DFT results

[PET-OMAD-S+D3(BJ) (machine-learned potential)] monoclinic ordered K0.5Na0.5Pt2Se1.5S1.5 (space group Cm), -0.8% isotropic strain within the (001) plane: mean atomic volume = 21 Å³/atom
[DFT-PBEsol] trigonal Mg3SeTe2 (space group P3m1): hole effective mass m_h* harmonically averaged over directions = 0.554 mₑ
[DFT (LDA)] hexagonal Co3NiCu3Zn (space group P-6m2): mean atomic volume = 11 Å³/atom
[SevenNet-0 (machine-learned potential)] trigonal SrMg2CO (space group P3m1): mean atomic volume = 16 Å³/atom
[DFT (LDA)] RbNa3O2 (space group P-3m1), on the lattice of RbAg3O2 (remark: doubtful: the gap is so narrow that the bands may be inverted): conduction-band effective mass = 0.20 mₑ
[DFT-PBEsol] SnS2, sheet: IP = 6.7 eV
[DFT-PBE] trigonal ordered Mg0.5Zn0.5O (space group P3m1), applied [1-100]–[11-20] shear of +3%: strain-induced change in total energy = 1.523 meV per atom, shearing stress (τ) = 1.339 GPa
[AM05] rhombohedral ordered Mg0.4Zn0.6Se (space group R3m): mean atomic volume = 25 Å³/atom